Relaxed structures from a DFT study of Hf on Si's site at the 30° Shockley partial in Si (Fd-3m)

They can include metastable forms and reference structures, such as a clean host or a free molecule. Learned potentials proposed many of the starting structures, and made any amorphous part.

The defect in the perfect supercell (HfSi575), relaxed in r2SCAN:
576
Lattice="20.0042 -18.8602 0 20.0042 18.8602 0 0 0 15.3993" pbc="T T T"
Si 20.005 -16.501 0.001
Si 22.227 -15.717 0.001
Si 15.558 -13.356 0.001
Si 22.225 -13.36 0.001
Si 17.782 -12.572 0
Si 24.447 -12.576 0.001
Si 11.113 -10.214 0
Si 17.78 -10.215 0
Si 24.446 -10.218 0.001
Si 13.336 -9.429 0
Si 20.003 -9.43 0
Si 26.668 -9.433 0.002
Si 13.336 -7.072 0
Si 20 -7.073 0
Si 26.632 -7.072 0.023
Si 8.892 -6.286 0
Si 15.557 -6.287 0
Si 22.221 -6.287 0
Si 28.843 -6.284 0.031
Si 8.892 -3.929 0
Si 15.558 -3.93 0
Si 22.225 -3.929 0
Si 28.888 -3.924 -0.001
Si 35.567 -3.924 0.005
Si 4.447 -3.143 0
Si 11.114 -3.144 0
Si 17.781 -3.145 0
Si 24.447 -3.142 0.001
Si 31.098 -3.094 0.031
Si 4.446 -0.786 0
Si 11.114 -0.787 0
Si 17.782 -0.789 0
Si 24.448 -0.785 0
Si 37.79 -0.781 0.001
Si 31.103 -0.748 0.023
Si 0.003 0.002 0.001
Si 6.668 -0.002 0
Si 13.336 -0.002 0
Si 20.004 -0.001 0
Si 26.67 0.003 0.001
Si 33.341 0.006 0.002
Si 6.667 2.355 0
Si 13.337 2.355 0
Si 20.005 2.356 0
Si 26.672 2.36 0
Si 33.341 2.363 0.001
Si 8.89 3.139 0.001
Si 15.561 3.137 0
Si 22.227 3.143 0
Si 28.893 3.15 0
Si 35.564 3.148 0.001
Si 8.888 5.495 0.001
Si 15.562 5.493 0.001
Si 22.228 5.501 0
Si 28.894 5.506 -0.001
Si 11.113 6.281 0.002
Si 17.784 6.284 0
Si 24.45 6.288 0
Si 31.117 6.289 0
Si 11.11 8.638 0.005
Si 17.786 8.641 0.001
Si 24.451 8.645 0
Si 13.352 9.377 0.025
Si 20.008 9.429 0
Si 26.673 9.432 0
Si 20.013 11.787 0.001
Si 26.674 11.789 0
Si 15.614 12.576 0.025
Si 22.233 12.574 0
Si 22.229 14.931 0
Si 17.786 15.72 0.002
Si 13.449 11.708 0.174
Si 18.892 -15.716 1.926
Si 18.891 -13.359 1.926
Si 25.56 -13.36 1.926
Si 14.447 -12.57 1.926
Si 21.113 -12.575 1.926
Si 14.447 -10.214 1.925
Si 21.112 -10.218 1.926
Si 27.78 -10.218 1.926
Si 10.002 -9.429 1.925
Si 16.669 -9.429 1.925
Si 23.333 -9.432 1.926
Si 10.003 -7.072 1.924
Si 16.668 -7.072 1.925
Si 23.316 -7.074 1.933
Si 30.003 -7.077 1.926
Si 12.225 -6.286 1.924
Si 18.89 -6.288 1.925
Si 25.531 -6.285 1.941
Si 5.558 -3.928 1.925
Si 12.225 -3.929 1.925
Si 18.892 -3.931 1.924
Si 25.555 -3.928 1.928
Si 32.232 -3.924 1.926
Si 7.78 -3.144 1.925
Si 14.447 -3.144 1.924
Si 21.114 -3.144 1.925
Si 27.779 -3.14 1.926
Si 34.454 -3.139 1.928
Si 1.115 -0.784 1.926
Si 7.78 -0.787 1.925
Si 14.448 -0.787 1.924
Si 21.115 -0.787 1.925
Si 27.78 -0.781 1.928
Si 34.452 -0.782 1.926
Si 3.337 0.001 1.926
Si 10.002 -0.003 1.925
Si 16.671 -0.004 1.924
Si 23.337 0 1.925
Si 29.995 0.029 1.941
Si 36.676 0.002 1.925
Si 3.335 2.358 1.926
Si 10.002 2.354 1.926
Si 16.672 2.353 1.925
Si 23.338 2.358 1.925
Si 30 2.379 1.933
Si 36.674 2.359 1.926
Si 5.557 3.143 1.925
Si 12.225 3.138 1.926
Si 18.894 3.141 1.925
Si 25.56 3.145 1.925
Si 32.228 3.149 1.926
Si 12.226 5.494 1.927
Si 18.895 5.499 1.925
Si 25.561 5.502 1.925
Si 32.229 5.505 1.926
Si 7.779 6.284 1.925
Si 14.457 6.257 1.938
Si 21.117 6.286 1.925
Si 27.783 6.29 1.925
Si 14.461 8.604 1.944
Si 21.118 8.643 1.925
Si 27.784 8.647 1.924
Si 9.999 9.426 1.928
Si 16.675 9.427 1.926
Si 23.34 9.431 1.925
Si 16.712 11.788 1.944
Si 23.343 11.788 1.925
Si 18.924 12.574 1.938
Si 25.564 12.575 1.924
Si 18.9 14.932 1.927
Si 21.12 15.719 1.926
Si 32.225 -6.284 1.965
Si 11.113 -10.214 3.85
Si 13.335 -9.429 3.85
Si 13.334 -7.072 3.849
Si 8.894 -6.286 3.849
Si 15.556 -6.287 3.849
Si 28.89 -6.287 3.85
Si 8.892 -3.929 3.85
Si 15.558 -3.93 3.849
Si 28.894 -3.929 3.849
Si 11.114 -3.144 3.85
Si 17.781 -3.147 3.849
Si 31.117 -3.139 3.85
Si 11.114 -0.788 3.85
Si 17.783 -0.791 3.848
Si 20.004 -0.001 3.849
Si 20.005 2.356 3.849
Si 22.227 3.143 3.849
Si 22.229 5.5 3.849
Si 24.45 6.288 3.849
Si 24.452 8.645 3.849
Si 13.337 9.426 3.85
Si 26.673 9.434 3.849
Si 26.677 11.79 3.848
Si 15.563 12.574 3.85
Si 20.004 -16.502 3.85
Si 22.227 -15.717 3.85
Si 15.557 -13.358 3.85
Si 22.226 -13.36 3.85
Si 17.78 -12.573 3.85
Si 24.448 -12.574 3.85
Si 17.779 -10.216 3.85
Si 24.447 -10.217 3.85
Si 20.001 -9.431 3.851
Si 26.669 -9.431 3.85
Si 19.994 -7.074 3.853
Si 26.666 -7.073 3.851
Si 22.213 -6.287 3.856
Si 22.223 -3.929 3.851
Si 35.566 -3.928 3.851
Si 4.449 -3.142 3.85
Si 24.446 -3.141 3.852
Si 4.447 -0.785 3.85
Si 24.446 -0.784 3.851
Si 31.115 -0.779 3.851
Si 37.787 -0.785 3.85
Si 0.001 0.001 3.85
Si 6.67 0 3.85
Si 13.337 -0.003 3.85
Si 26.669 0.003 3.852
Si 33.339 0.003 3.85
Si 6.669 2.357 3.85
Si 13.338 2.353 3.851
Si 26.671 2.361 3.851
Si 33.34 2.36 3.85
Si 8.892 3.142 3.85
Si 15.564 3.129 3.855
Si 35.562 3.145 3.85
Si 28.89 3.157 3.856
Si 8.891 5.499 3.85
Si 15.568 5.482 3.86
Si 28.892 5.511 3.853
Si 11.114 6.284 3.85
Si 17.785 6.283 3.852
Si 31.117 6.29 3.85
Si 11.114 8.641 3.851
Si 17.786 8.641 3.851
Si 20.009 9.428 3.852
Si 13.337 11.788 3.871
Si 20.025 11.786 3.86
Si 22.242 12.574 3.855
Si 22.231 14.932 3.851
Si 17.785 15.718 3.85
Si 18.892 -15.716 5.775
Si 18.892 -13.359 5.775
Si 25.561 -13.36 5.775
Si 14.446 -12.572 5.775
Si 21.114 -12.574 5.775
Si 14.446 -10.215 5.775
Si 21.113 -10.217 5.775
Si 27.782 -10.217 5.775
Si 10.002 -9.428 5.775
Si 16.668 -9.43 5.775
Si 23.335 -9.431 5.775
Si 10.003 -7.071 5.775
Si 16.663 -7.073 5.775
Si 23.333 -7.073 5.775
Si 30.004 -7.073 5.775
Si 12.225 -6.286 5.775
Si 18.882 -6.287 5.775
Si 25.556 -6.287 5.775
Si 32.226 -6.285 5.775
Si 5.56 -3.928 5.775
Si 12.225 -3.93 5.775
Si 18.89 -3.931 5.775
Si 25.559 -3.929 5.775
Si 32.228 -3.926 5.775
Si 7.782 -3.143 5.775
Si 14.447 -3.145 5.775
Si 21.112 -3.143 5.775
Si 27.783 -3.143 5.775
Si 34.452 -3.142 5.775
Si 1.113 -0.785 5.775
Si 7.781 -0.786 5.775
Si 14.448 -0.789 5.775
Si 21.113 -0.786 5.775
Si 27.782 -0.785 5.775
Si 34.452 -0.784 5.775
Si 3.335 0.001 5.775
Si 10.004 -0.001 5.775
Si 16.673 -0.011 5.775
Si 23.335 0.002 5.775
Si 30.004 0.005 5.775
Si 36.675 0.001 5.775
Si 16.677 2.342 5.775
Si 3.334 2.358 5.775
Si 10.003 2.356 5.775
Si 23.337 2.359 5.775
Si 30.004 2.363 5.775
Si 36.674 2.358 5.775
Si 5.557 3.143 5.775
Si 12.226 3.141 5.775
Si 18.895 3.14 5.775
Si 25.558 3.146 5.775
Si 32.228 3.146 5.775
Si 12.226 5.498 5.775
Si 18.898 5.498 5.775
Si 25.56 5.504 5.775
Si 32.228 5.503 5.775
Si 7.779 6.286 5.775
Si 14.45 6.281 5.775
Si 21.12 6.284 5.775
Si 27.78 6.297 5.775
Si 14.45 8.64 5.775
Si 21.121 8.641 5.775
Si 27.783 8.652 5.775
Si 10.001 9.429 5.775
Si 16.672 9.429 5.775
Si 23.343 9.43 5.775
Si 16.675 11.787 5.775
Si 23.355 11.787 5.775
Si 18.899 12.574 5.775
Si 25.572 12.575 5.775
Si 18.896 14.931 5.775
Si 21.119 15.718 5.775
Si 20.004 -16.502 7.699
Si 22.227 -15.717 7.7
Si 15.557 -13.358 7.699
Si 22.226 -13.36 7.699
Si 17.78 -12.573 7.699
Si 24.448 -12.574 7.699
Si 11.113 -10.214 7.7
Si 17.779 -10.216 7.699
Si 24.447 -10.217 7.699
Si 13.335 -9.429 7.7
Si 20.001 -9.431 7.699
Si 26.67 -9.431 7.699
Si 13.334 -7.072 7.7
Si 19.994 -7.074 7.696
Si 26.666 -7.073 7.699
Si 8.894 -6.286 7.701
Si 15.556 -6.287 7.701
Si 22.213 -6.287 7.694
Si 28.891 -6.287 7.7
Si 8.892 -3.929 7.7
Si 15.558 -3.93 7.7
Si 22.223 -3.929 7.698
Si 28.894 -3.929 7.701
Si 35.566 -3.928 7.698
Si 4.449 -3.142 7.699
Si 11.114 -3.144 7.7
Si 17.781 -3.147 7.701
Si 24.446 -3.141 7.698
Si 31.117 -3.139 7.7
Si 4.448 -0.785 7.699
Si 11.114 -0.788 7.699
Si 17.783 -0.791 7.701
Si 24.446 -0.784 7.698
Si 31.115 -0.779 7.699
Si 37.787 -0.785 7.699
Si 0.001 0.001 7.699
Si 6.67 0 7.699
Si 13.337 -0.003 7.699
Si 20.004 -0.001 7.7
Si 26.669 0.003 7.698
Si 33.339 0.003 7.699
Si 6.669 2.357 7.699
Si 13.338 2.353 7.699
Si 20.005 2.356 7.7
Si 26.671 2.361 7.699
Si 33.339 2.36 7.699
Si 8.892 3.142 7.699
Si 15.564 3.129 7.694
Si 22.227 3.143 7.7
Si 35.562 3.145 7.699
Si 28.89 3.157 7.694
Si 8.891 5.499 7.699
Si 15.568 5.482 7.69
Si 22.229 5.5 7.701
Si 28.892 5.511 7.696
Si 11.114 6.284 7.699
Si 17.785 6.283 7.698
Si 24.45 6.288 7.7
Si 31.117 6.29 7.699
Si 11.114 8.641 7.698
Si 17.786 8.642 7.698
Si 24.452 8.645 7.7
Si 13.337 9.426 7.7
Si 20.009 9.428 7.698
Si 26.673 9.433 7.701
Si 13.336 11.787 7.679
Si 20.025 11.786 7.69
Si 26.677 11.79 7.702
Si 15.563 12.574 7.7
Si 22.242 12.574 7.694
Si 22.231 14.932 7.699
Si 17.785 15.718 7.699
Si 18.893 -15.716 9.624
Si 18.891 -13.359 9.624
Si 25.56 -13.36 9.624
Si 14.447 -12.57 9.624
Si 21.113 -12.574 9.624
Si 14.447 -10.214 9.624
Si 21.112 -10.218 9.624
Si 27.78 -10.218 9.624
Si 10.002 -9.429 9.625
Si 16.669 -9.429 9.624
Si 23.333 -9.432 9.623
Si 10.003 -7.072 9.626
Si 16.668 -7.072 9.625
Si 23.317 -7.074 9.616
Si 30.003 -7.077 9.623
Si 12.225 -6.286 9.626
Si 18.89 -6.288 9.625
Si 25.531 -6.285 9.609
Si 32.225 -6.284 9.584
Si 5.558 -3.928 9.625
Si 12.225 -3.929 9.625
Si 18.892 -3.931 9.625
Si 25.555 -3.928 9.622
Si 32.232 -3.924 9.623
Si 7.78 -3.144 9.625
Si 14.447 -3.144 9.625
Si 21.114 -3.144 9.624
Si 27.779 -3.14 9.623
Si 34.454 -3.139 9.622
Si 1.115 -0.784 9.623
Si 7.78 -0.787 9.624
Si 14.448 -0.787 9.625
Si 21.115 -0.787 9.625
Si 27.78 -0.781 9.622
Si 34.452 -0.782 9.624
Si 3.337 0.001 9.624
Si 10.003 -0.003 9.624
Si 16.671 -0.004 9.625
Si 23.337 0 9.624
Si 29.995 0.028 9.609
Si 36.676 0.002 9.624
Si 3.335 2.358 9.624
Si 10.002 2.354 9.624
Si 16.672 2.353 9.624
Si 23.338 2.358 9.625
Si 30 2.379 9.616
Si 36.674 2.359 9.624
Si 5.557 3.143 9.624
Si 12.225 3.138 9.624
Si 18.894 3.141 9.625
Si 25.56 3.145 9.624
Si 32.228 3.149 9.623
Si 12.226 5.494 9.622
Si 18.895 5.499 9.624
Si 25.561 5.502 9.625
Si 32.229 5.505 9.624
Si 7.779 6.284 9.624
Si 14.457 6.257 9.611
Si 21.117 6.286 9.625
Si 27.783 6.29 9.625
Si 14.461 8.604 9.606
Si 21.118 8.643 9.624
Si 27.784 8.647 9.625
Si 10 9.426 9.622
Si 16.675 9.427 9.623
Si 23.34 9.431 9.624
Si 16.712 11.788 9.606
Si 23.343 11.788 9.624
Si 18.924 12.574 9.611
Si 25.564 12.575 9.625
Si 18.9 14.932 9.622
Si 21.12 15.719 9.624
Si 13.449 11.708 11.376
Si 20.005 -16.501 11.549
Si 22.227 -15.717 11.549
Si 15.558 -13.356 11.549
Si 22.225 -13.36 11.548
Si 17.782 -12.572 11.549
Si 24.447 -12.576 11.548
Si 11.113 -10.214 11.55
Si 17.78 -10.215 11.549
Si 24.446 -10.218 11.548
Si 13.336 -9.429 11.55
Si 20.003 -9.43 11.549
Si 26.668 -9.433 11.548
Si 13.336 -7.072 11.55
Si 26.632 -7.072 11.527
Si 8.892 -6.286 11.55
Si 15.558 -6.287 11.55
Si 22.221 -6.287 11.549
Si 28.843 -6.284 11.518
Si 8.892 -3.929 11.55
Si 15.559 -3.93 11.55
Si 22.225 -3.929 11.549
Si 28.888 -3.924 11.55
Si 35.567 -3.924 11.545
Si 4.447 -3.143 11.55
Si 11.114 -3.144 11.55
Si 17.781 -3.145 11.55
Si 24.447 -3.142 11.549
Si 31.098 -3.094 11.518
Si 4.446 -0.786 11.549
Si 11.114 -0.787 11.549
Si 17.782 -0.789 11.549
Si 24.448 -0.785 11.549
Si 37.79 -0.781 11.549
Si 31.103 -0.748 11.527
Si 0.003 0.002 11.548
Si 6.668 -0.002 11.549
Si 13.336 -0.002 11.55
Si 20.004 -0.001 11.549
Si 26.67 0.003 11.549
Si 33.341 0.006 11.548
Si 6.667 2.355 11.549
Si 13.337 2.355 11.55
Si 20.005 2.356 11.549
Si 26.671 2.36 11.549
Si 33.341 2.363 11.549
Si 8.89 3.139 11.548
Si 15.561 3.137 11.55
Si 22.227 3.143 11.55
Si 28.893 3.149 11.549
Si 35.564 3.148 11.549
Si 8.888 5.495 11.549
Si 15.562 5.493 11.548
Si 22.228 5.501 11.549
Si 11.112 6.281 11.548
Si 17.784 6.284 11.549
Si 24.45 6.288 11.549
Si 31.117 6.289 11.55
Si 11.11 8.638 11.544
Si 17.786 8.641 11.548
Si 24.451 8.645 11.549
Si 13.352 9.376 11.524
Si 20.008 9.429 11.549
Si 26.673 9.432 11.55
Si 20.013 11.787 11.548
Si 26.674 11.789 11.55
Si 15.614 12.576 11.525
Si 22.233 12.574 11.55
Si 22.229 14.931 11.549
Si 17.786 15.719 11.548
Si 20 -7.073 11.55
Si 28.894 5.506 11.55
Si 18.901 -15.706 13.475
Si 18.897 -13.351 13.474
Si 25.546 -13.376 13.474
Si 14.447 -12.572 13.474
Si 21.118 -12.57 13.474
Si 27.758 -10.254 13.474
Si 14.447 -10.215 13.474
Si 21.116 -10.214 13.474
Si 10.002 -9.429 13.474
Si 16.669 -9.43 13.474
Si 23.338 -9.429 13.474
Si 29.786 -7.152 13.474
Si 10.003 -7.072 13.474
Si 16.668 -7.073 13.474
Si 23.333 -7.072 13.474
Si 12.225 -6.286 13.474
Si 18.89 -6.288 13.474
Si 25.555 -6.285 13.475
Hf 32.221 -6.28 13.475
Si 5.558 -3.928 13.474
Si 12.225 -3.93 13.474
Si 18.892 -3.931 13.474
Si 25.557 -3.928 13.474
Si 32.23 -3.694 13.474
Si 7.78 -3.143 13.474
Si 14.447 -3.144 13.474
Si 21.114 -3.144 13.474
Si 27.778 -3.139 13.474
Si 34.491 -3.095 13.474
Si 1.11 -0.788 13.474
Si 7.78 -0.786 13.474
Si 14.448 -0.787 13.474
Si 21.115 -0.786 13.474
Si 27.782 -0.781 13.474
Si 34.479 -0.749 13.474
Si 3.332 -0.005 13.474
Si 10.003 -0.001 13.474
Si 16.671 -0.004 13.474
Si 23.337 0.001 13.474
Si 30.003 0.007 13.475
Si 36.695 0.027 13.474
Si 3.328 2.351 13.474
Si 10.003 2.356 13.474
Si 16.672 2.352 13.474
Si 23.338 2.358 13.474
Si 30.005 2.363 13.475
Si 36.685 2.377 13.474
Si 5.55 3.131 13.474
Si 12.225 3.142 13.474
Si 18.894 3.141 13.474
Si 25.56 3.145 13.474
Si 32.229 3.146 13.475
Si 12.225 5.5 13.474
Si 18.895 5.499 13.474
Si 25.561 5.502 13.474
Si 32.229 5.503 13.474
Si 7.761 6.258 13.474
Si 14.451 6.279 13.474
Si 21.117 6.286 13.474
Si 27.782 6.291 13.474
Si 14.455 8.636 13.474
Si 21.118 8.644 13.474
Si 27.784 8.647 13.474
Si 9.97 9.377 13.474
Si 16.676 9.426 13.474
Si 23.34 9.431 13.474
Si 16.68 11.782 13.474
Si 23.344 11.788 13.474
Si 18.9 12.572 13.474
Si 25.564 12.575 13.474
Si 18.893 14.93 13.474
Si 21.115 15.715 13.474
